{"compound": "Ni6AlSn", "space_group": "P4/mmm, tetragonal", "method": "r²SCAN", "tin 5p occupation number per atom": 2.9, "mean energy of the filled tin 5p states measured from the Fermi level [eV]": -4.60}
{"compound": "PuWN3", "space_group": "R3c, rhombohedral", "method": "r²SCAN", "nitrogen 2p occupation number per atom": 4.0, "mean energy of the filled nitrogen 2p states measured from the Fermi level [eV]": -4.17}
{"compound": "Au5Zn3In", "space_group": "P6_3/mcm, hexagonal", "method": "r²SCAN", "indium 5p occupation number per atom": 2.8, "mean energy of the filled indium 5p states measured from the Fermi level [eV]": -4.52}
{"compound": "YSc5Pt6", "space_group": "Cmmm", "method": "r²SCAN", "yttrium 4d occupation number per atom": 2.2, "mean energy of the filled yttrium 4d states measured from the Fermi level [eV]": -3.32, "scandium 3d occupation number per atom": 1.8, "mean energy of the filled scandium 3d states measured from the Fermi level [eV]": -3.03, "platinum 5d occupation number per atom": 9.0, "mean energy of the filled platinum 5d states measured from the Fermi level [eV]": -3.76}